Calculated properties

| Crystal | Case | Theory | Remark | Energy of mixing from Hf4Se4Te3S and Zr4Se4Te3S as such sheets [meV/atom] |
|---|---|---|---|---|
| Hf3ZrSe4Te3S | 2D sheet | GGA-PBEsol | doubtful: the cell and its end members may not have kept one structure | -2.246 |